Compound & Symmetry & Case & Theory & Remark & K_0 [GPa] \\
\hline
B2AsN & P-4m2 & - & MACE-MPA-0 (machine-learned potential) & doubtful: it relaxed to a cell whose proportions differ from the given one's by over 8% & 246 \\
TaPd & No. 166 & - & vdW-DF3-opt1 & - & 212 \\
In2Al3AsBi4 & No. 160 & - & PET-MAD-S 1.6 (machine-learned potential) & - & 44 \\
Gd2S2Te & P-3m1 & - & PET-OMat-S (machine-learned potential) & - & 56 \\
Cd2Si2Sb3P & C2 & - & PET-MAD-S 1.6 (machine-learned potential) & - & 54 \\
Zr2RuSi3 & No. 194 & - & SevenNet-0 (machine-learned potential) & - & 170 \\
LaFe2Zn2C & No. 123 & - & GGA-PBEsol & doubtful: the cell is unstable against strain in DFT & 149 \\
AgMnTiTe4 & No. 74 & - & MACE-MPA-0 (machine-learned potential) & - & 48 \\
Mg3Y4Ag & P4/mmm & - & PET-MAD-S 1.6 (machine-learned potential) & - & 45 \\
IrSF & No. 156 & - & rev-vdW-DF2 & - & 59 \\
WHf3S4Se4 & No. 8 & Cm chemical order, 33% hetero-pairs & PET-MAD-S 1.6 (machine-learned potential) & - & 47 \\
TiV4Cr & No. 216 & - & PET-OMat-S (machine-learned potential) & - & 159 \\